First-principles data

Task: estimate the r²SCAN+SOC result for C19H13NO [No. 2].
Answer: valence-band spin splitting Δ_v 0.00 meV, α (VB spin splitting) 0.00 eV Å, conduction-band spin splitting 0.00 meV and conduction-band spin-splitting coefficient α 0.00 eV Å

Q: What does r²SCAN give for Ca2ZnSi [No. 11]?
A: The R(450 nm) is 44 %, the R(550 nm) is 55 %, the R(633 nm) is 57 % and the R(650 nm) is 58 %.

Task: estimate the r²SCAN result for La2AgIn [No. 123].
Answer: m(La) 0.10 μB

Task: estimate the r²SCAN result for BiRh(SeO3)3 [No. 19].
Answer: electron effective mass along c 1.0 m_e, electron effective mass along b 1.2 m_e and electron m* (∥ a) 1.5 m_e

Task: estimate the r²SCAN+U result for TaVF6 [R-3m].
Answer: mean Ta Bader volume 11.4 Å^3, mean V Bader volume 10.4 Å^3 and mean F Bader volume 15.9 Å^3

Q: What does r²SCAN+rVV10 give for (AsCl4)(AsF6) [No. 85]?
A: The cell volume per atom is 19 A^3/atom.

Q: What does r²SCAN give for Ti5Zn2Sn [I4/mmm]?
A: The Ti-projected spin moment magnitude from a calculation with spin-orbit coupling is 0.66 μB and the spin contribution to the total magnetic moment with SOC is 2.71 μB per formula unit.

Task: estimate the r²SCAN result for Pd2Au2Zn [No. 12].
Answer: density of states at the Fermi level with spin-orbit coupling 0.31 per eV per atom

Task: estimate the r²SCAN result for Y4PdPSe2 [No. 10].
Answer: L* 59, a* value -9, color parameter b* -10 and chroma in the CIE L*a*b* colour space 13

Q: What does r²SCAN give for LiRh3 [Imm2]?
A: The ρλ along the worst axis is 10.1 ×10⁻¹⁶ Ω m².

Task: estimate the r²SCAN+U result for Cu6AmO8Cl [No. 225].
Answer: magnetisation μ_0M 0.23 T and Fermi-level spin polarization 100 %

Q: What does r²SCAN give for La3FeInS7 [P63]?
A: The occupied In 5s band center relative to the valence band maximum is -7.18 eV, the In 5p PDOS per atom integrated over occupied states is 1.5, the S 3p PDOS per atom integrated over occupied states is 4.7 and the occupied S 3p band center relative to the valence band maximum is -2.92 eV.